Simulation summary

We ran vdW-DF3-opt2 on PbHfN2 in P-3m1 and found that its net magnetization is 0.00 μB per atom.

When YHfGe in P4/nmm is calculated with r²SCAN (remark: the magnetic order is undecided), the net magnetization is 0.01 μB per atom.

When InScNa2S4 in P2/m, No. 10 is calculated with r²SCAN+rVV10, the net magnetization is 0.00 μB per atom.

We ran r²SCAN on Pt10Co8Mn2B in R-3m, No. 166 and found that its net magnetization is 1.28 μB per atom.

We ran r²SCAN on VHf2YO8 in I222, No. 23 and found that its net magnetization is 0.00 μB per atom.

When CsYO2 in R-3m is calculated with r²SCAN+rVV10, the net magnetization is 0.00 μB per atom.

When Be3W2Si in Cmcm, No. 63 is calculated with r²SCAN, the net magnetization is 0.00 μB per atom.

We ran r²SCANh on Ga15AgLa8O36 in P2, No. 3 and found that its net magnetization is 0.00 μB per atom.